Computed values

| Formula | Symmetry | System | Theory | Remark | Energy of formation [eV per atom] |
|---|---|---|---|---|---|
| SrCuAs | P6̄m2 | - | r²SCAN+SOC | - | -0.92 |
| Ta₄Nb₄HfTiC₁₀ | P2/m | - | MACE-MPA-0 (machine-learned potential) | - | -0.68 |
| MgPbP₂ | I4̄2d | - | r²SCAN+D3(BJ) | - | -0.20 |
| Mg₂Ag₃In | P3̄m1 | - | HSE | doubtful: it includes the strain energy of another functional's geometry | -0.20 |
| LaSO | Cmce | - | vdW-DF2 | doubtful: it includes the strain energy of another functional's geometry | -2.93 |
| Pt₄Ag | I4/m | - | LDA | doubtful: it includes the strain energy of another functional's geometry | 0.05 |
| Sc₄CoPd₂Zn | R3̄m | - | AM05 | doubtful: it includes the strain energy of another functional's geometry | -0.60 |
| Ti₂CuAl | P2₁/m | - | GGA-PBEsol | - | -0.21 |
| La₆NO₅ | C2/m | - | BEEF-vdW | doubtful: it includes the strain energy of another functional's geometry | -2.68 |
| CoNi3In12 | Amm2 | - | GGA-PBEsol | - | -0.08 |
| Rh₅Zn | P4/mmm | - | optB86b-vdW | doubtful: it includes the strain energy of another functional's geometry | -0.08 |
| Bi2Sb2S2Te3Se | Cm | - | LDA | doubtful: it includes the strain energy of another functional's geometry | -0.21 |
| Sn₃Ge₂Se₁₀ | C2/m | 2D slab, 1L | r²SCAN+D3(BJ) | - | -0.25 |
| CsRhSe₂ | R3m | - | MS-PBEl | doubtful: it includes the strain energy of another functional's geometry | -0.66 |
| ZrTiV2Mo4N8 | C2/m | - | vdW-DF3-opt1 | doubtful: it includes the strain energy of another functional's geometry | -1.09 |
| CuBr2 | C2/m | sheet, 1 layer | rev-vdW-DF2 | - | -0.44 |